Simulation summary

intermetallic Co2NiAg in P4/mmm, palladium replacing nickel (Pd_Ni), 1/8 substitution by GGA-PBEsol → lattice parameter a 3.600 Å, unit cell dimension c 3.753 Å, avg. dopant–NN distance (12 neighbors) 2.634 Å, relative change in mean atomic volume 1.328 %
lanthanum gallium selenide La5GaSe4 in I4/m, (100) face, 19.2-Å-thick slab by HISS → density of states within about 0.2 eV of the Fermi energy 0.330 states/eV per atom
Mg4AgIn5 in P4/mmm, (110) surface, 4.5 Å film by r²SCAN+SOC → work function Φ 3.98 eV
tin platinum oxide SnPtO4 in I41md, fluorine replacing oxygen (F_O) (next to 1 Pt and 2 Sn), 1/16 substitution by HISS → computed maximum gap around the Fermi energy 2.666 eV, computed occupied-unoccupied gap 2.666 eV, total spin moment per cell 1 μ_B, maximum local spin moment 0.607 μ_B
layered perovskite TiSr2O4, sodium replacing strontium (Na_Sr), 1/10 substitution by r2SCAN meta-GGA → lattice parameter a 3.892 Å, unit cell dimension c 12.52 Å, avg. dopant–NN distance (9 neighbors) 2.734 Å, relative change in mean atomic volume -0.341 %
titanium germanide TiGe2 in P6222 by GGA-PBEsol → density of states within about 0.4 eV of the Fermi energy 0.450 states/eV per atom
CsRbSr2Cl6 in Cmmm by GGA-PBEsol → bulk modulus B_0 23 GPa
(010) Cu2GeTe3 surface in Imm2, 6.3-Å-thick slab by r2SCAN meta-GGA → specific surface energy 0.34 J/m²